First-principles data

Crystal; Space group; Case; Functional; Remark; Result
reaction Ru(EtCp)2* → Ru(cyclo[C(CHCH3)CHCHCHCH])(EtCp)* + H* on Ru(0001) precovered with 3.8 NH per nm²; -; surface cell area 1.59 nm²; harmonic transition-state theory on optB88-vdW//rev-vdW-DF2; "the same calculation in rev-vdW-DF2 missed its lab check on clean surfaces' barriers; any barrier to entering the layer is left out; may be too fast, as any rise to the separated fragments isn't counted"; log10 of the reactive sticking probability at 300 °C, assuming no blocking by the layer -1.5
P/t-MoSi2(112) adlayer system with atomic P on the Si termination; -; surface cell area 1.24 nm²; r2SCAN+rVV10//rev-vdW-DF2; "not checked against measurements; the surface itself rearranges; at best metastable in rev-vdW-DF2; may be far too high, as forms that rebuild the surface were set aside"; ΔEf per adsorbate at 16.9 nm^-2 vs. PH3(g) and H2(g), mean -0.10 eV
Zn+Zr co-substituted AlN in the zinc blende structure (cation site fractions: Zn 16.7%, Zr 16.7%); -; no applied stress, one SQS realization with cell contents Al32Zn8Zr8N48; r2SCAN meta-GGA; not checked against measurements; energy relative to the wurtzite phase 36.8 meV per formula unit
low-density non-crystalline InGaZnO4 (mass density 5.53 g/cm³); -; "Ga atom (bonded to 4 O; 3.66 Å from the defect) (the higher in coupling of 2 such) at an O vacancy holding one H (charge +1; as H on metal; the missing O was bonded to 3 Ga and 1 Zn; nearest metals Ga at 2.1 Å, Zn at 2.2 Å, Ga at 2.4 Å, Ga at 2.5 Å and Ga at 3.1 Å)"; HSE06 on r2SCAN geometries; "such values missed their lab check; a learned potential made the glass; the structure isn't a minimum in HSE06"; quadrupole interaction constant C_Q of the ⁷¹Ga nucleus -17.7 MHz
NO on CoAl(110) with mixed Al/Co termination; -; surface cell area 0.91 nm²; RPBE//rev-vdW-DF2; not checked against measurements; "average adsorption energy per adsorbate at a coverage of 1.1 nm⁻² (negative if bound) -2.07 eV; average adsorption energy per adsorbate at a coverage of 4.4 nm⁻² (negative if bound) -2.12 eV; average adsorption energy per adsorbate at a coverage of 6.6 nm⁻² (negative if bound) -1.76 eV; average adsorption energy per adsorbate at a coverage of 8.8 nm⁻² (negative if bound) -1.72 eV; average adsorption energy per adsorbate at a coverage of 9.9 nm⁻² (negative if bound) -1.55 eV; average adsorption energy per adsorbate at a coverage of 13.2 nm⁻² (negative if bound) -1.30 eV"
cubic aluminum; Fm-3m, No. 225; isolated [110] nanowire with a diameter of 0.66 nm, made, 6 atoms/cell; RPBE on rescaled r2SCAN geometries; -; density of states at the Fermi level 0.640 states/(eV atom)
gas-phase reaction Cd(OMe)2 → CdH(OMe) + HCHO; -; -; PBE0-D3(BJ); -; "magnitude of the imaginary frequency at the transition state 651 cm^-1; interatomic distance between carbon and hydrogen in the transition state, for the bond that breaks 1.506 Å; interatomic distance between cadmium and oxygen in the transition state, for the bond that breaks 2.281 Å; interatomic distance between cadmium and hydrogen in the transition state, for the bond that forms 1.810 Å"
the gas-phase dissociation P(NMe2)2 → P(NMe2) + NMe2; -; -; B2GP-PLYP-D3(BJ)//ωB97X-D3(BJ); not checked against measurements; bond dissociation energy D_0 2.77 eV